Calculated properties

Compound & Space group & Method & Result \\
\hline
FeCoAl12 & #38 & DFT (r2SCAN) & resistivity times mean free path along worst axis 26.1 ×10⁻¹⁶ Ω m² \\
Nb2Mo & #139 & DFT (r2SCAN) & plasma frequency 7.28 eV; rms Fermi velocity 6.38 ×10⁵ m/s; resistivity times mean free path 6.48 ×10⁻¹⁶ Ω m²; lowest plasma frequency 6.29 eV; highest plasma frequency 7.74 eV; resistivity times mean free path along best axis 5.74 ×10⁻¹⁶ Ω m² \\
La2O2Te & #194 & DFT (r2SCAN) & distance to the next valence band 0.00 eV \\
Hf3NbB4 & Amm2 & DFT (r2SCAN) & reflectance (450 nm) 40 %; reflectance (550 nm) 47 %; reflectance (633 nm) 50 %; reflectance (650 nm) 50 % \\
Ba3CaMg4 & #123 & DFT (r2SCAN) & elastic constant (C11) 25.7 GPa; elastic constant (C12) 14.4 GPa; elastic constant (C13) 14.1 GPa; elastic constant (C33) 28.0 GPa; elastic constant (C44) 17.6 GPa; elastic constant (C66) 21.1 GPa \\
V6BC3 & #11 & DFT (r2SCAN) & mean Bader basin volume (V) 9.2 Å³; mean Bader basin volume (B) 11.5 Å³; mean Bader basin volume (C) 11.0 Å³ \\
La5SnSb4 & #87 & r2SCAN+rVV10 & absorption of a small sphere in water (400 to 700 nm) 13 μm²/μm³; absorption of a small sphere in water (700 to 1350 nm) 8.6 μm²/μm³ \\
Na3Tl2AcO6 & #12 & hybrid DFT (HSE06) & calculated least direct gap 2.13 eV; calculated band gap with spin-orbit coupling 1.68 eV; calculated least direct gap with spin-orbit coupling 2.10 eV \\